First-principles data

Formula & Symmetry & System & Functional & Remark & Result & experiment \\
\hline
Cd$_2$OTe & I-42d & neutral V$_\text{Cd}$, 32-atom cell & r²SCAN+D3(BJ) & - & D(E) averaged from about 0.4 eV below to about 0.4 eV above E$_F$ 0.098 states/eV per atom & - \\
monoclinic WMgO$_4$ & - & Ag$_\text{Mg}$, 1 in 4 & PBEsol & - & substitution energy E$_{sub}$ 6.6 eV & - \\
Fe$_4$HfGe$_6$ & I-42m & (001) surface, 13.0 Å film & r²SCAN & - & workfunction 5.2 eV & - \\
orthorhombic Rb₂KOCl & #63 & - & r²SCAN & - & direction-averaged hole mass m$_h$ (harmonic mean) 3.793 m₀ & - \\
Zr$_2$Sr$_3$BaS$_4$Te$_4$ & Amm2 & - & HSE06 & - & crystal density 4.803 g cm⁻³; mean distance to the closest neighbouring atom 2.851 Å; a 7.022 Å; b lattice parameter 7.023 Å; c-axis lattice parameter 17.12 Å; mean separation ⟨d⟩ between barium and its 9 closest neighbors 3.468 Å & - \\
GaPt$_2$Y$_2$ & P4/mbm & - & r²SCAN & - & D(E) averaged from about 0.4 eV below to about 0.4 eV above E$_F$ 0.616 states/eV per atom & - \\
SnCd$_3$Se$_4$ & I-42m & (100) surface, 6.2 Å film & HISS & - & valence band maximum below the vacuum level 6.7 eV & - \\
Ta$_3$LaO$_9$ & Pnma & - & RS-DDH & - & calculated widest band gap in the vicinity of the Fermi level 4.640 eV; calculated gap between the highest occupied and lowest unoccupied levels 4.640 eV & Ta3LaO9 (perovskite): band gap 3.87 eV \\
RuTi$_3$ & Fm-3m & (110) surface, 11.0 Å film & PBEsol & - & workfunction 4.3 eV & - \\
A15 AlNb$_3$ & Pm-3n & - & HSE12s & - & D(E) averaged from about 0.4 eV below to about 0.4 eV above E$_F$ 1.069 states/eV per atom & - \\
IrSiTe & P21/c & - & HSE12s & - & calculated E$_g$^dir 1.763 eV & - \\
Zn$_4$Ba$_3$Ge$_2$ & C2/m & neutral B$_\text{i}$, 27-atom cell, from the pure elements & r²SCAN+SOC & doubtful: it includes the strain energy of another functional's geometry & defect formation energy 1.9 eV & - \\
RuV$_5$ & Cmmm & - & LDA & - & D(E) averaged from about 0.4 eV below to about 0.4 eV above E$_F$ 1.045 states/eV per atom & - \\
Ca2Cu3AlGe4 & P-4m2 & neutral Cu-on-Ge antisite (site 1 of 3), 30-atom cell & r²SCAN & - & D(E) averaged from about 0.4 eV below to about 0.4 eV above E$_F$ 0.263 states/eV per atom & - \\
Al$_5$Ga$_3$P$_5$As$_3$ & Cm & Si$_\text{Ga}$ (site 3 of 3), 1 in 6 & BLYP & doubtful: it includes the strain energy of another functional's geometry & substitution energy E$_{sub}$ 1.6 eV & - \\
AgLaMg & P-62m & - & r²SCAN & - & heat of formation -0.3 eV atom⁻¹ & - \\
Ni$_5$V & C2/m & - & MEAM (force field) & - & lowest q = 0 optical phonon frequency ν$_{opt}$ (minus sign if imaginary) 160.7 cm-1 & - \\
AgCo$_3$Nb$_2$ & Ama2 & (010) surface, 4.1 Å film & r²SCAN & - & D(E) averaged from about 0.2 eV below to about 0.2 eV above E$_F$ 0.915 states/eV per atom; spin polarization near the Fermi level -34.42 %; maximum site-projected spin moment 2.009 μ_B & - \\
Y$_3$LaO$_6$ & R3 & neutral V$_\text{Y}$ (site 1 of 3), 30-atom cell, from the pure elements & HSE06 & doubtful: it includes the strain energy of another functional's geometry & defect formation energy 14.8 eV & - \\
TlHg$_2$CsTe$_3$Se & P1 & - & PBEsol & - & heat of formation -0.3 eV atom⁻¹ & - \\
Ti4IrCu & P4/mmm & (110) surface, 4.2 Å film & r²SCAN+SOC & - & workfunction 4.1 eV & - \\
Cr7Se8 & C2/m & Br substituting for Se (site 1 of 3), 1 in 16 & HSE06 & - & total spin moment m$_s$ of the cell 7.097 μ_B; maximum site-projected spin moment 3.572 μ_B & - \\
cubic TaKO$_3$ & - & - & SevenNet-l3i5 (machine-learned potential) & - & bulk modulus 185 GPa & bulk modulus 230 GPa \\
TcV & Pm-3m & (110) surface, 10.6 Å film & HSE06 & doubtful: it includes the strain energy of another functional's geometry & surface energy γ 3.4 J/m^2 & - \\
Ga$_7$NAs$_6$ & I-4m2 & Al$_\text{Ga}$ (site 2 of 4), 1 in 14 & PBEsol+D3(BJ) & doubtful: it includes the strain energy of another functional's geometry & substitution energy E$_{sub}$ -0.2 eV & - \\
S$_4$O$_{15}$I$_2$ & P1 & Se$_\text{I}$ (site 1 of 2), 25% Se & PBE0-1/3 & doubtful & calculated widest band gap in the vicinity of the Fermi level 3.628 eV & - \\
Pd2PtSn2 & Cmc21 & (100) surface, 6.5 Å film & r²SCAN+D3(BJ)-ATM & doubtful & D(E) averaged from about 0.2 eV below to about 0.2 eV above E$_F$ 0.372 states/eV per atom & - \\
MgSnIn4S8 & R3m & Pb substituting for In (6-fold site), 1 in 8 & HSE06 & - & D(E) averaged from about 0.4 eV below to about 0.4 eV above E$_F$ 0.100 states/eV per atom & - \\
PtZrSSe$_3$ & Pm & 2D slab, 3 layers & r²SCAN+D3(BJ) & doubtful & CBM effective mass 0.60 m₀ & - \\
SrTeO$_4$ & I4$_1$/a & neutral V$_\text{Te}$, 24-atom cell & r²SCAN & doubtful: two programs disagree under PBEsol & maximum site-projected spin moment 1.313 μ_B & - \\
VNi6In & P4/mmm & neutral In vacancy, 32-atom cell & HSE12s & - & D(E) averaged from about 0.4 eV below to about 0.4 eV above E$_F$ 0.501 states/eV per atom & - \\
AlGa$_5$N$_2$As$_4$ & Cm & - & PET-OMat-S (machine-learned potential) & - & heat of formation -0.2 eV atom⁻¹ & - \\